First-principles data

| Formula | Symmetry | Case | Method | Calculated electronic band gap [eV] |
|---|---|---|---|---|
| In2BP3 | I-4m2 | (100) surface, 3.7 Å film | mTASK | 1.2 |